HSE06-D3(BJ)//r2SCAN+rVV10 with a ωB97M-V cluster correction predicts that the etch step (*Ge)(*Si)SiH2 → the surface without it + SiH2(g) (SiH2 leaving; once the site has reacted with 1 H2) on H-covered Si0.5Ge0.5(100) surface (2×1, 1 H on each dimer atom) (at the Si that starts bonded to H at 1.49, H at 1.49, Si at 2.35 and Ge at 2.39 Å, whose 2.39 Å bond breaks, whose 2.35 Å bond breaks, 1.22 nm² cell) (remark: r2SCAN+rVV10 missed its lab check on desorption; one random arrangement of the alloy) has a reaction energy (to the separated products) of 4.80 eV.
HISS predicts that O vacancy with 2 added F atoms near the amorphous HfO2/amorphous SiO2 interface (depth in a-HfO2 = 2.7 Å, relative to interface 1) (remark: one site in one model; not checked against measurements) has a binding energy (positive if bound) relative to 2 free F atoms (charge +1 before and after) of 7.64 eV.
PBEsol at r2SCAN's lattice predicts that the N_O–Li_Mg pair in magnesium oxide MgO (Fm-3m, cubic) (charge +3, Cs symmetry, local vibrational mode: the 2nd highest of 3, an asymmetric O-N-O stretch) (remark: its lab check passed, but had no case like this) has a harmonic wavenumber of 879 cm-1.
harmonic transition-state theory on RPBE//rev-vdW-DF2 predicts that the reaction SiH3Cl* → SiH3* + Cl* on Si-terminated NiSi2(111) precovered with 5.2 CH2CHCH2 per nm² (1.15 nm² of surface per periodic cell) (remark: the layer has a lower arrangement that the search missed; the surface itself rearranges; the layer rearranges into a higher form than its reference, and a lower one may exist; the search may have missed a lower arrangement of the layer; only an estimate, as no saddle converged) has a log10 of the reaction probability per collision from the gas (300 °C, if the layer doesn't block it) of -32.7.
r2SCAN+rVV10 predicts that the reaction Si-C + CH3OH → Si-OCH3 + H-C of one molecule with one Si-C bond in amorphous SiBCN (hydrogen content 8 at.%, cell composition Si28B24N54C8H10) (at one 1.82 Å bond picked for a low transition state, with the attacked Si bonded to 3 N and 1 C, and the leaving C to 1 B and 2 Si at angles of 106° and 133° to the bond, before the molecule comes) (remark: the glass is a bond-switching model) has a Bader charge of the attacked Si of 3.04 e and a Bader charge of the leaving C of -2.58 e.
ωB97M-V/SMD//B3LYP-D4 predicts that hydrolytic cleavage of the germanium–silicon bond of the SiGe model compound Ge(OH)3-SiH3 by H3O⁺ in aqueous acid (reactants plus 3 explicit H2O, etchant conc. 1 M, dissociative mechanism) (remark: this method missed its lab check; no saddle was found, so a constrained structure stands in for it; probably too high, as the hydronium must stay beside the bond) has a Gibbs energy of the second transition state relative to the separated reactants (Ge-O forms and H transfer, 25 °C) of 179.1 kJ/mol.
r2SCAN+rVV10 gives a cluster of 3 manganese atoms on a (0001)-oriented 4H-SiC substrate passivated with one H per uppermost Si atom (most stable isomer identified, with any surface reaction) (remark: this method missed its lab check; it reacts with the surface, and a lower structure may well be missing) a binding energy per atom against isolated adatoms (positive if bound) of 0.82 eV and a binding energy per atom against free atoms (positive if bound) of 1.72 eV.
r²SCAN predicts that a Sb_Cd center in zinc-blende CdTe (net magnetization 0 μB (q = +1), 1 μB (q = 0)) (remark: from an extrapolated curve; such values missed their lab check) has a relaxation energy (charge 0, from the geometry of charge +1) of 0.67 eV.
r2SCAN+rVV10 gives Ce-substituted perovskite SrZrO3 (1 Ce on Zr sites per 8 formula units) (P-1 phase, no external stress) (remark: not checked against measurements) a largest displacement of O from its ideal site of 0.60 Å.
binary-encounter-Bethe (BEB) theory on G0W0 levels//ωB97X-D3(BJ) predicts that gaseous Fe(CO)5 (name: pentacarbonyliron) (remark: not checked against measurements) has an electron-impact ionization rate coefficient (Maxwellian electrons, kT = 2 eV) of 4e-16 m³/s, an electron-impact ionization rate coefficient (Maxwellian electrons, kT = 3 eV) of 2.7e-15 m³/s, an electron-impact ionization rate coefficient (Maxwellian electrons, kT = 5 eV) of 1.7e-14 m³/s and an electron-impact ionization rate coefficient (Maxwellian electrons, kT = 10 eV) of 1e-13 m³/s.
BEEF-vdW on rescaled rev-vdW-DF2 geometries gives the NiSi(010) slab with one Ga atom substituted at the Ni site 5.0 Å below its Ni/Si-terminated surface (indexed with b < a < c) (remark: the same calculation in rev-vdW-DF2 missed its lab check on pure metals) a substitution energy (Ga taken from gaseous GaH3 minus 3/2 H2, Ni returned to ferromagnetic solid Ni) of 1.05 eV.
optB88-vdW//rev-vdW-DF2 gives CH3N(CH2)CHCH adsorbed on Co/Si-terminated CoSi2(110) (remark: the same calculation in rev-vdW-DF2 missed its lab check) a formation energy (against CH4(g), NH3(g) and H2(g)) of 3.51 eV.
ωB97X-D3(BJ) predicts that the reactant complex of the gas-phase protolysis MoH2(EtCp)2 + HI → MoH2(EtCp)I + EtCpH (singlet; EtCpH: 1-ethylcyclopentadiene) has a H-C distance (bond that the reaction forms) of 2.76 Å and a H-C Mayer bond order (bond that the reaction forms) of 0.00.
DD-RSH-CAM gives an As_i center in magnesium zinc selenide MgZn3Se4 (P-43m, cubic) (alloy with an ordered atomic arrangement) (remark: a lower state may be missing; a further charge may be stable; this method missed its lab check) a lowest stable charge of -1 e.
DD-PBE0 predicts that interstitial H in amorphous In-Sn oxide (In:Sn = 5:1) (mean over sites) (remark: a learned potential made the glass; not checked against measurements) has a transition level below conduction band (+1/-1, counting only the hydride at -1) of -1.23 eV.
r2SCAN ΔSCF on r2SCAN+rVV10 geometries gives an O atom (bonded to O and 2 Hf of the surface) of adsorbed atomic O on amorphous HfO2 with 6.7 F per nm² (coverage 0.84 per nm²) (remark: its lab check passed, but had no case like this; one small patch, and a learned potential made the glass; the surface is metastable, as it has a lower form; a bond of the surface opens) an initial-state part of the O 1s shift (relative to the substrate's own line) of 1.77 eV.